cubic Ta [Im-3m], unsupported (110) film with a thickness of 0.7 nm, made, slab of 3 atomic layers, ordered Cl adlayer (6.5 atoms/nm²) on the top surface; PBEsol on rescaled r2SCAN geometries (remark: not checked against measurements); chlorine adsorption energy ΔE_ads per adatom (referenced to ½ Cl2, negative if favorable, without zero-point correction): -3.29 eV
RuAl [Pm-3m], free-standing 1.05 nm thick (110) film, 5 atomic layers, with 7.9 Cl atoms/nm² adsorbed in an ordered layer on the top face; RPBE on rescaled r2SCAN geometries (remark: not checked against measurements; the adsorbed atoms are so close that they probably repel and overlap); chlorine adsorption energy ΔE_ads per adatom (referenced to ½ Cl2, negative if favorable, without zero-point correction): -1.51 eV
Al3Sc [Pm-3m], free-standing 0.61 nm thick (100) film, 3 atomic layers, both faces Al-terminated, with 6 Cl atoms/nm² adsorbed in an ordered layer on the top face; RPBE on rescaled r2SCAN geometries (remark: not checked against measurements); chlorine adsorption energy ΔE_ads per adatom (referenced to ½ Cl2, negative if favorable, without zero-point correction): -2.18 eV
cubic Al [Fm-3m], unsupported (111) film with a thickness of 0.69 nm, made, slab of 3 atomic layers, ordered Cl adlayer (7.3 atoms/nm²) on the top surface; PBEsol on rescaled r2SCAN geometries (remark: not checked against measurements; partly reconstructed from the ideal cut; the adsorbed atoms are so close that they probably repel and overlap); chlorine adsorption energy ΔE_ads per adatom (referenced to ½ Cl2, negative if favorable, without zero-point correction): -1.62 eV